Ga3N4Zn (space group P-43m, No. 215); BEEF-vdW; electronic density of states near the Fermi level (within about 0.4 eV): 0.483 states/eV per atom; max. Γ phonon freq. (computed cell): 627.4 1/cm; mixing energy relative to ZnN and GaN in the F-43m structure: 15.07 meV atom⁻¹
AuC4CuRb2 (space group Pmmm, No. 47); hybrid DFT (HSE06); mean separation ⟨d⟩ between gold and its 2 closest neighbors: 1.971 Å